- zincite (zinc oxide), As dopant on an O site (As<sub>O</sub>), N↑ − N↓ equivalent to 1 μB at q = 0 and 0 μB at q = -1: DD-r2SCAN transition level above valence band (0/-1) 2.43 eV, transition level below conduction band (0/-1) 0.92 eV [expt.: ZnO (P63mc): defect level above the valence band = 115 meV (for As, As-related acceptor, shallower of two, photoluminescence), defect level above the valence band = 0.18 eV (for As, acceptor, activation energy)]
- orthorhombic Ta<sub>3</sub>N<sub>5</sub> (tantalum(V) nitride) (space group Cmcm, #63), Ir dopant on a Ta site (Ir<sub>Ta</sub>), 8f position, CN = 6 (N), average neighbour distance 2.09 Å: r2SCAN with HSE06 band edges (remark: spin-orbit coupling matters here, and is left out; less sure for a partly filled d or f shell) transition level above valence band (+3/+1) 0.77 eV, transition level below conduction band (+3/+1) 1.50 eV, transition level above valence band (-1/-2) 1.55 eV, transition level below conduction band (-1/-2) 0.72 eV
- cubic aluminum arsenide, interstitial P (P<sub>i</sub>): G0W0 from r2SCAN + r2SCAN relaxation energies (remark: a lower state may be missing; the guest may have taken a host atom's site; a charge may not be stable; an unsure finite-size correction; may be too deep; not converged with the cell's size; not checked against measurements) transition level above valence band (+3/+1) 0.17 eV
- cubic SrTiO3 (space group Pm-3m), vanadium (V, which isn't a vacancy) on Ti's site: DD-RSH-CAM (remark: less sure for a partly filled d or f shell; this method missed its lab check) transition level above valence band (+1/0) 1.74 eV, transition level below conduction band (+1/0) 2.53 eV
- zinc-blende gallium arsenide, Ga on the As site (Ga<sub>As</sub>), energetically preferred configuration in each charge state: r2SCAN (remark: the spin is unsure) transition level above valence band (0/-1) 0.21 eV, pressure coefficient of the transition level's height above the valence band (0/-1) -7 meV/GPa, pressure coefficient of the transition level's depth below the conduction band (0/-1) 118 meV/GPa
- cubic yttria, Ni dopant on an Y site (Ni<sub>Y</sub>), yttrium site having 6 oxygen neighbours, mean distance 2.28 Å, excess of spin-up over spin-down worth 1 μB at charge -2 and 0 μB at charge -3, charge -2 relaxed to a metastable form: HSE06 (remark: it has rearranged away from the named sites) transition level above valence band (-2/-3) 5.21 eV, transition level below conduction band (-2/-3) 0.45 eV
- wurtzite aluminum nitride (space group P6<sub>3</sub>mc, #186), defect pair of a N vacancy defect and a Ge dopant on an Al site (Vac<sub>N</sub>–Ge<sub>Al</sub>), N↑ − N↓ equivalent to 0 μB at q = +2 and 1 μB at q = +1: DD-r2SCAN transition level above valence band (+2/+1) 3.50 eV, transition level below conduction band (+2/+1) 3.14 eV
- rutile tin dioxide (space group P4<sub>2</sub>/mnm, #136), Ga dopant on a Sn site (Ga<sub>Sn</sub>), N↑ − N↓ equivalent to 1 μB at q = 0 and 0 μB at q = -1: HISS (remark: this method missed its lab check) transition level above valence band (0/-1) 1.37 eV, transition level below conduction band (0/-1) 2.68 eV
- alpha-gallium nitride, defect pair of a Mg dopant on a Ga site and a B dopant on a Ga site (Mg<sub>Ga</sub>–B<sub>Ga</sub>), energetically preferred configuration in each charge state: r2SCAN (remark: not checked against measurements) transition level above valence band (0/-1) 0.17 eV, pressure coefficient of the transition level's height above the valence band (0/-1) -40 meV/GPa, pressure coefficient of the transition level's depth below the conduction band (0/-1) 76 meV/GPa
- interstitial Ni in amorphous Al<sub>2</sub>SiO<sub>5</sub>, ensemble mean over amorphous models, lowest-energy site in each: r2SCAN+rVV10 on r2SCAN geometries (remark: not checked against measurements; a learned potential made the glass; inside a band) transition level above valence band (+3/+2) -1.04 eV
- β-Ga2O3 (space group C2/m), Li on Ga's site next to a vacancy of O, on the Ga site with 4 O neighbours at a mean 1.84 Å and the O site with 3 Ga neighbours at a mean 1.91 Å, net spin 2 μB at charge +2 and 1 μB at charge +1: r2SCAN (remark: one charge would lose its carrier to a band; this method missed its lab check) transition level above valence band (+2/+1) -0.07 eV, transition level below conduction band (+2/+1) 3.09 eV
- 4H-silicon carbide, defect pair of a Mg dopant on a Si site and a Be dopant on a Si site (Mg<sub>Si</sub>–Be<sub>Si</sub>), energetically preferred configuration in each charge state: HSE06 (remark: the spin is unsure; not checked against measurements) transition level above valence band (0/-1) 0.69 eV, pressure coefficient of the transition level's height above the valence band (0/-1) -1 meV/GPa, pressure coefficient of the transition level's depth below the conduction band (0/-1) 3 meV/GPa
- monoclinic zirconium dioxide (space group P2<sub>1</sub>/c, #14), defect pair of a Ta dopant on a Zr site and a N dopant on an O site (Ta<sub>Zr</sub>–N<sub>O</sub>), energetically preferred configuration in each charge state: DD-r2SCAN (remark: its two charges lie on unlike sites or axes; not checked against measurements) transition level above valence band (0/-1) 5.38 eV, pressure coefficient of the transition level's height above the valence band (0/-1) 26 meV/GPa, pressure coefficient of the transition level's depth below the conduction band (0/-1) -24 meV/GPa
- interstitial Au in amorphous SiO<sub>2</sub>, ensemble mean over amorphous models, lowest-energy site in each: HSE06 on r2SCAN geometries (remark: not checked against measurements; a learned potential made the glass; inside a band) transition level above valence band (+2/+1) -0.04 eV
- an extra Ni atom in amorphous TiSi2O6, mean over cells' lowest sites: r2SCAN (remark: not checked against measurements; a learned potential made the glass; charge or spin leaves the guest in some cells; an electronic state is unsure; inside a band) transition level above valence band (+3/+2) -0.56 eV
- orthorhombic Sb2Se3 (space group Pnma), interstitial N: DD-RSH-CAM (remark: a lower state may be missing; this method missed its lab check) transition level above valence band (+3/+1) 0.34 eV, transition level below conduction band (+3/+1) 1.04 eV, transition level above valence band (+1/-1) 0.39 eV, transition level below conduction band (+1/-1) 0.99 eV, transition level above valence band (-1/-3) 1.04 eV, transition level below conduction band (-1/-3) 0.33 eV
- sinoite (disilicon dinitride oxide), Sb dopant on a Si site (Sb<sub>Si</sub>), μ<sub>tot</sub>(q = -2) = 1 μB, μ<sub>tot</sub>(q = -3) = 0 μB, q = -2 in a metastable atomic configuration: HSE06 (remark: one charge is never the lowest (negative U); the same atoms are lower as another defect) transition level above valence band (-2/-3) 5.21 eV, transition level below conduction band (-2/-3) 1.39 eV
- an extra Y atom in amorphous AlN, mean over cells' lowest sites: HSE06 on r2SCAN geometries (remark: not checked against measurements; a learned potential made the glass; a charge between them is left out, as it didn't stay on the guest) transition level above valence band (+3/+1) 1.63 eV
- single Y atom inserted into an amorphous SiCN:H network with 21 at.% H, ensemble mean over amorphous models, lowest-energy site in each: r2SCAN (remark: not checked against measurements; the glass is a bond-switching model; the guest binds to a flaw of the glass in some cells) transition level above valence band (+1/0) 2.21 eV
- triclinic ordered GeSe<sub>0.75</sub>S<sub>0.25</sub> (space group P-1, #2), interstitial Li (Li<sub>i</sub>), ordered alloy: r2SCAN+rVV10 with HSE06 band edges + a hydrogenic model with r2SCAN's band mass (remark: a lower state may be missing) transition level above valence band (+1/0) 1.44 eV, transition level below conduction band (+1/0) 0.01 eV
- alpha-beryllium oxide, defect pair of a Be vacancy defect and a Be vacancy defect (Vac<sub>Be</sub>–Vac<sub>Be</sub>), energetically preferred configuration in each charge state: r2SCAN (remark: the spin is unsure; not checked against measurements) transition level above valence band (-1/-2) 1.74 eV, pressure coefficient of the transition level's height above the valence band (-1/-2) 13 meV/GPa, pressure coefficient of the transition level's depth below the conduction band (-1/-2) 36 meV/GPa
- Co-for-Zr substitution in a freestanding 1T-phase ZrS<sub>2</sub> monolayer: r2SCAN+rVV10 (remark: such values missed their lab check) transition level above valence band (+2/+1) -0.29 eV, transition level below conduction band (+2/+1) 1.82 eV, transition level relative to the vacuum level (+2/+1) -7.09 eV, transition level above valence band (+1/0) 0.03 eV, transition level below conduction band (+1/0) 1.50 eV, transition level relative to the vacuum level (+1/0) -6.77 eV
- cubic ordered In<sub>0.25</sub>Al<sub>0.75</sub>P (space group P-43m, #215), interstitial Si (Si<sub>i</sub>), ordered alloy: r2SCAN with HSE06 band edges (remark: a lower state may be missing; the guest may have taken a host atom's site; the host's gap may be too narrow) transition level above valence band (+2/0) 1.26 eV, transition level below conduction band (+2/0) 1.14 eV
- orthorhombic PbZrO<sub>3</sub> (PZO) (space group Pbam, #55), Nb dopant on a Pb site (Nb<sub>Pb</sub>), 4h Wyckoff site, 8 O neighbours, mean distance 2.73 Å: r2SCAN with HSE06 band edges (remark: less sure for a partly filled d or f shell; an unsure finite-size correction; the host's gap is unsure) transition level above valence band (+1/-5) 3.53 eV, transition level below conduction band (+1/-5) 0.33 eV